DFT results

Al-doped Ru(0001) (one substitutional Al in the topmost layer) / rev-vdW-DF2 (remark: this method missed its lab check on pure metals) / ΔE$_{sub}$ (Al from Al(s), Ru to Ru(s)): -1.72 eV / impurity segregation energy, E(this site) − E(same site type 4.2 Å deep): -1.16 eV
Ni_Si in RhSi(011) (MnP type, Si termination, depth 2.6 Å), unit cell with b < a < c / r2SCAN+rVV10 on rescaled rev-vdW-DF2 geometries (remark: the same calculation in rev-vdW-DF2 missed its lab check on pure metals) / substitutional incorporation energy of Ni from its ferromagnetic elemental solid, with the displaced Si placed in solid Si: 2.86 eV / impurity segregation energy, E(this site) − E(same site type 4.2 Å deep): -0.03 eV
Ni substituting for one Rh atom at a depth of 1.2 Å in Rh(110) / BEEF-vdW on rescaled rev-vdW-DF2 geometries (remark: the same calculation in rev-vdW-DF2 missed its lab check on pure metals) / substitutional incorporation energy of Ni from its ferromagnetic elemental solid, with the displaced Rh placed in solid Rh: 0.14 eV / impurity segregation energy, E(this site) − E(same site type 5.2 Å deep): 0.00 eV
single Si-for-Ni substitution 5.0 Å deep in the Ni/Si-terminated NiSi(010) slab, unit cell with b < a < c / r2SCAN+rVV10 on rescaled rev-vdW-DF2 geometries (remark: the same calculation in rev-vdW-DF2 missed its lab check on pure metals) / incorporation energy of Si in place of Ni with respect to crystalline Si and ferromagnetic crystalline Ni: 2.73 eV
In in place of one Si atom 1.9 Å below the Si-terminated TaSi2(10-12) surface / RPBE on rescaled rev-vdW-DF2 geometries (remark: the same calculation in rev-vdW-DF2 missed its lab check on pure metals) / ΔE$_{sub}$ (In from InH$_{3}$(g) − 3/2 H$_{2}$(g), Si to Si(s)): 0.65 eV / impurity segregation energy, E(this site) − E(same site type 4.2 Å deep): 0.24 eV
Cu in place of one Al atom 4.2 Å below the Al/Ru-terminated RuAl(110) surface / rev-vdW-DF2 (remark: this method missed its lab check on pure metals) / ΔE$_{sub}$ (Cu from Cu(s), Al to Al(s)): 2.18 eV
Al substituting for one Cu atom at a depth of 1.2 Å in Cu(110) / RPBE on rescaled rev-vdW-DF2 geometries (remark: the same calculation in rev-vdW-DF2 missed its lab check on pure metals) / ΔE$_{sub}$ (Al from Al(s), Cu to Cu(s)): -0.70 eV / impurity segregation energy, E(this site) − E(same site type 3.7 Å deep): -0.04 eV
substitutional Ge on one Si site 0.4 Å below the Si-terminated NbSi$_{2}$(10$\bar{1}$2) surface / r2SCAN+rVV10 on rescaled rev-vdW-DF2 geometries (remark: the same calculation in rev-vdW-DF2 missed its lab check on pure metals) / ΔE$_{sub}$ (Ge from Ge(s), Si to Si(s)): -0.17 eV / impurity segregation energy, E(this site) − E(same site type 4.1 Å deep): -0.55 eV
substitutional N on one Si site 0.6 Å below the Si-terminated C54-TiSi$_{2}$(111) surface, indexed with a < b < c, N off-site after relaxation / r2SCAN+rVV10 on rescaled rev-vdW-DF2 geometries (remark: the same calculation in rev-vdW-DF2 missed its lab check on pure metals; the clean surface is partly reconstructed; metastable, as a structure with a displaced host atom lies lower) / ΔE$_{sub}$ (N from NH$_{3}$(g) − 3/2 H$_{2}$(g), Si to Si(s)): 0.74 eV
Ti substituting for one Al atom at a depth of 4.7 Å in Al(111) / r2SCAN+rVV10 on rescaled rev-vdW-DF2 geometries (remark: the same calculation in rev-vdW-DF2 missed its lab check on pure metals) / ΔE$_{sub}$ (Ti from Ti(s), Al to Al(s)): -1.34 eV
P in place of one N atom 4.8 Å below the N-terminated ε-TaN(10-11) surface / RPBE on rescaled rev-vdW-DF2 geometries (remark: the same calculation in rev-vdW-DF2 missed its lab check on pure metals) / substitution energy (P taken from gaseous PH3 minus 3/2 H2, N returned to gaseous NH3 minus 3/2 H2): 2.83 eV
Ni in place of one Si atom 5.4 Å below the Sc-terminated ScSi(010) surface, axes c < a < b / rev-vdW-DF2 (remark: this method missed its lab check on pure metals; run without spin, though it may be magnetic) / substitutional incorporation energy of Ni from its ferromagnetic elemental solid, with the displaced Si placed in solid Si: 0.88 eV
As in place of one Ir atom 3.8 Å below the Ir(100) surface / r2SCAN+rVV10 on rescaled rev-vdW-DF2 geometries (remark: the same calculation in rev-vdW-DF2 missed its lab check on pure metals; the real surface reconstructs, unlike this one) / ΔE$_{sub}$ (As from AsH$_{3}$(g) − 3/2 H$_{2}$(g), Ir to Ir(s)): 0.99 eV
Ga_Mo defect 5.0 Å beneath the Si-terminated surface of tetragonal MoSi$_{2}$(112) / BEEF-vdW on rescaled rev-vdW-DF2 geometries (remark: the same calculation in rev-vdW-DF2 missed its lab check on pure metals) / ΔE$_{sub}$ (Ga from GaH$_{3}$(g) − 3/2 H$_{2}$(g), Mo to Mo(s)): 2.43 eV
IrAl(110) slab with one S atom substituted at the Ir site 2.3 Å below its Al/Ir-terminated surface, S displaced from the lattice site after relaxation / BEEF-vdW on rescaled rev-vdW-DF2 geometries (remark: the same calculation in rev-vdW-DF2 missed its lab check on pure metals; metastable, as the impurity lies over 1 eV lower away from the site) / substitution energy of S for Ir (S referenced to gas-phase H$_{2}$S minus H$_{2}$, Ir to solid Ir): 2.92 eV / impurity segregation energy, E(this site) − E(same site type 4.4 Å deep): -0.97 eV
Ga substituting for one Mo atom at a depth of 1.4 Å in Mo(100) / BEEF-vdW on rescaled rev-vdW-DF2 geometries (remark: the same calculation in rev-vdW-DF2 missed its lab check on pure metals) / ΔE$_{sub}$ (Ga from GaH$_{3}$(g) − 3/2 H$_{2}$(g), Mo to Mo(s)): -1.00 eV
S in place of one Pd atom in the top plane of the Pd(111) surface / BEEF-vdW on rescaled rev-vdW-DF2 geometries (remark: the same calculation in rev-vdW-DF2 missed its lab check on pure metals) / substitution energy of S for Pd (S referenced to gas-phase H$_{2}$S minus H$_{2}$, Pd to solid Pd): -0.80 eV / impurity segregation energy, E(this site) − E(same site type 4.5 Å deep): -0.90 eV
substitutional Sb on one Al site 4.7 Å below the Al-terminated θ-CuAl$_{2}$(001) surface / rev-vdW-DF2 (remark: this method missed its lab check on pure metals) / ΔE$_{sub}$ (Sb from SbH$_{3}$(g) − 3/2 H$_{2}$(g), Al to Al(s)): -0.55 eV
δ-Ni$_{2}$Si(100) slab with one atom of its terminating Ni plane replaced by B, unit cell with b < a < c / BEEF-vdW on rescaled rev-vdW-DF2 geometries (remark: the same calculation in rev-vdW-DF2 missed its lab check on pure metals; the clean slab may be magnetic) / substitution energy of B for Ni (B referenced to gas-phase BH$_{3}$ minus 3/2 H$_{2}$, Ni to ferromagnetic bulk Ni): 0.08 eV
substitutional As on one Si site 5.1 Å below the Si-terminated PtSi(011) surface, unit cell with b < a < c / RPBE on rescaled rev-vdW-DF2 geometries (remark: the same calculation in rev-vdW-DF2 missed its lab check on pure metals) / ΔE$_{sub}$ (As from AsH$_{3}$(g) − 3/2 H$_{2}$(g), Si to Si(s)): 0.79 eV
substitutional Mo on one Al site 1.1 Å below the Al-terminated Al$_{3}$Ti(110) surface / RPBE on rescaled rev-vdW-DF2 geometries (remark: the same calculation in rev-vdW-DF2 missed its lab check on pure metals) / ΔE$_{sub}$ (Mo from Mo(s), Al to Al(s)): 0.57 eV / impurity segregation energy, E(this site) − E(same site type 4.0 Å deep): -0.21 eV
Ti substituting for one Ni atom 4.0 Å beneath the (111) surface of ferromagnetic Ni / BEEF-vdW on rescaled rev-vdW-DF2 geometries (remark: the same calculation in rev-vdW-DF2 missed its lab check on pure metals) / incorporation energy of Ti in place of Ni with respect to crystalline Ti and ferromagnetic crystalline Ni: -1.44 eV
Rh at an Zr site in a-Ru$_{50}$Zr$_{50}$, mean value over the sites sampled / RPBE on r2SCAN geometries (remark: not checked against measurements; a learned potential made the glass; only 1 site gave a value) / substitution energy relative to bulk Rh and bulk Zr: 1.10 eV
H in place of one Al atom in the top plane of the Al/Ni-terminated NiAl(110) surface, H sits at the side of the vacancy, whose formation is included / RPBE on rescaled rev-vdW-DF2 geometries (remark: the same calculation in rev-vdW-DF2 missed its lab check on pure metals) / substitution energy (H taken from gaseous ½ H2, Al returned to solid Al): 1.83 eV / impurity segregation energy, E(this site) − E(same site type 4.2 Å deep): -0.75 eV